compound  space group  system  method  remark  result
MoNbS2Se2  P-6m2, no. 187  -  PBE+D3(BJ)  -  DOS near EF (about ±0.2 eV) 0.471 states/eV per atom
ordered W0.5Mo0.5Te2  -  atomically thin sheet  DFT (r2SCAN)  -  DOS near EF (about ±0.2 eV) 0.139 states/eV per atom
ReAsF  P-6m2, no. 187  at 1.5 GPa  rev-vdW-DF2  doubtful: the cell isn't fully relaxed  DOS near EF (about ±0.2 eV) 0.693 states/eV per atom
ReMoSe4  -  atomically thin sheet  DFT-PBE  -  DOS near EF (about ±0.2 eV) 0.477 states/eV per atom
IrCoSi2  Pmn2_1, no. 31  on the lattice of IrPtSi2  r2SCAN+rVV10  -  DOS near EF (about ±0.2 eV) 0.758 states/eV per atom
CrPI  P-6m2, no. 187  on the lattice of MoPI  LDA (VWN)  -  DOS near EF (about ±0.2 eV) 0.944 states/eV per atom; spin polarization around the Fermi energy 0.61 %; maximum local spin moment 2.824 μB
HfTa2TiSi4  Pmm2  -  rev-vdW-DF2  -  DOS near EF (about ±0.2 eV) 0.463 states/eV per atom
CsAgF3  I4/mcm  +1.6% biaxial strain in the (001) plane  vdW-DF-cx  -  DOS near EF (about ±0.2 eV) 0.249 states/eV per atom; strain energy per atom 1.586 meV/atom; mean in-plane stress (negative in compression) 1.052 GPa
TaNbCN  P-6m2, no. 187  +2% biaxial strain in the (0001) plane  DFT (LDA)  -  DOS near EF (about ±0.2 eV) 0.513 states/eV per atom
Fe2Co3Ni3  P4mm, no. 99  +3% biaxial strain in the (001) plane  DFT-PBEsol  -  DOS near EF (about ±0.2 eV) 0.789 states/eV per atom; spin polarization around the Fermi energy -53.11 %; maximum local spin moment 2.715 μB; mean in-plane stress (negative in compression) 6.885 GPa
ordered Sn0.3Si0.2Ge0.5  R3m, no. 160  -0.8% uniaxial strain along [0001]  DFT-PBE  -  DOS near EF (about ±0.2 eV) 0.069 states/eV per atom; strain energy per atom 0.563 meV/atom; uniaxial stress (tension positive) -0.827 GPa
MgPbB4C4  P2/m  -  DFT (r2SCAN)  -  DOS near EF (about ±0.2 eV) 0.096 states/eV per atom
ZrTe2  P-3m1, no. 164  -1% biaxial strain in the (0001) plane  DFT (LDA)  -  DOS near EF (about ±0.2 eV) 0.337 states/eV per atom; mean Fermi velocity ⟨vF⟩ 5.623 10⁵ m/s; strain energy per atom 1.794 meV/atom; mean in-plane stress (negative in compression) -0.993 GPa
NbRuCoAl  P4mm, no. 99  -  DFT-PBEsol  -  DOS near EF (about ±0.2 eV) 0.715 states/eV per atom; mean Fermi velocity ⟨vF⟩ 2.923 10⁵ m/s; arithmetic mean of the Voigt and Reuss shear moduli 78.87 GPa; polycrystalline Young's modulus (Hill) 211.0 GPa; elastic stiffness c11 286.9 GPa; elastic stiffness c12 187.7 GPa
Fe2Pt3Ni3  C2/m, no. 12  +2% biaxial strain in the (001) plane, other dimensions held  DFT-PBE  -  DOS near EF (about ±0.2 eV) 1.090 states/eV per atom; spin polarization around the Fermi energy -58.93 %; maximum local spin moment 2.864 μB; strain energy per atom 14.30 meV/atom; mean in-plane stress (negative in compression) 8.421 GPa
AgCrSeTe  R3m, no. 160  -  RPBE  -  DOS near EF (about ±0.2 eV) 0.516 states/eV per atom; mean Fermi velocity ⟨vF⟩ 3.261 10⁵ m/s; spin polarization around the Fermi energy 96.17 %; maximum local spin moment 3.433 μB
TiTaSi2  Pmmm, no. 47  on the lattice of TiVSi2  DFT (LDA)  -  DOS near EF (about ±0.2 eV) 0.511 states/eV per atom; mean Fermi velocity ⟨vF⟩ 5.323 10⁵ m/s
SrTl  Pm-3m, no. 221  +2.4% biaxial strain in the (001) plane  DFT (r2SCAN)  -  DOS near EF (about ±0.2 eV) 0.534 states/eV per atom; mean Fermi velocity ⟨vF⟩ 8.557 10⁵ m/s; mean in-plane stress (negative in compression) 1.143 GPa
Co3In2S2  R-3m, no. 166  +0.75% shear strain between [0001] and [11-20]  DFT-PBEsol  -  DOS near EF (about ±0.2 eV) 0.718 states/eV per atom; strain energy per atom 0.128 meV/atom; shear component of the stress tensor 0.382 GPa
SrAu5  P6/mmm, no. 191  -  DFT-PBEsol  -  DOS near EF (about ±0.2 eV) 0.335 states/eV per atom; Drude plasma energy ħω_p averaged over directions 5.899 eV; intraband plasma energy for polarisation parallel to the basal plane 4.736 eV; ħω_p,c 7.716 eV; ρ × λ (directional average) 13.81 10⁻¹⁶ Ω m²; ρλ perpendicular to the c-axis 19.83 10⁻¹⁶ Ω m²
ZrNbN2  P4/mmm, no. 123  -1.5% biaxial strain in the (001) plane  DFT-PBEsol  -  DOS near EF (about ±0.2 eV) 0.405 states/eV per atom; mean Fermi velocity ⟨vF⟩ 8.994 10⁵ m/s; strain energy per atom 12.68 meV/atom; mean in-plane stress (negative in compression) -12.01 GPa
Al3FeCo2Ni2  I4mm, no. 107  -0.8% uniaxial strain along [100]  DFT-PBEsol  -  DOS near EF (about ±0.2 eV) 0.590 states/eV per atom; spin polarization around the Fermi energy -25.23 %; maximum local spin moment 2.758 μB; strain energy per atom 0.718 meV/atom; uniaxial stress (tension positive) -1.966 GPa
hcp Cd  -  at 4.5 GPa  PW91  doubtful: the cell may not be fully relaxed  DOS near EF (about ±0.2 eV) 0.294 states/eV per atom; mean Fermi velocity ⟨vF⟩ 11.40 10⁵ m/s
Nb  Im-3m  -  DFT (r2SCAN)  -  DOS near EF (about ±0.2 eV) 1.444 states/eV per atom; mean Fermi velocity ⟨vF⟩ 5.859 10⁵ m/s
TiAs  P6_3/mmc, no. 194  +1.5% shear strain between [1-100] and [11-20]  DFT-PBE  -  DOS near EF (about ±0.2 eV) 0.432 states/eV per atom
Co3NiGeSi3  Pm, no. 6  -  DFT-PBEsol  -  DOS near EF (about ±0.2 eV) 0.440 states/eV per atom
FeB-type TiSi  Pnma  +0.75% biaxial strain in the (001) plane  optB88-vdW  -  DOS near EF (about ±0.2 eV) 0.319 states/eV per atom
Ba2RuSnO6  P4/mmm, no. 123  -  WC  -  DOS near EF (about ±0.2 eV) 0.341 states/eV per atom; spin polarization around the Fermi energy -43.78 %; maximum local spin moment 1.343 μB
GePb3C3Sn  P3m1, no. 156  at 6 GPa  WC  -  DOS near EF (about ±0.2 eV) 0.200 states/eV per atom
Ga2AlC2  I4/mmm  -  DFT-PBEsol  -  DOS near EF (about ±0.2 eV) 0.334 states/eV per atom
InGaNSb  Pmc2_1, no. 26  +2% uniaxial strain along [001], other dimensions held  MS2  -  DOS near EF (about ±0.2 eV) 0.121 states/eV per atom
PbRuO3  Pm-3m, no. 221  -  DFT-PBEsol  -  DOS near EF (about ±0.2 eV) 0.644 states/eV per atom; spin polarization around the Fermi energy -0.87 %; maximum local spin moment 0.646 μB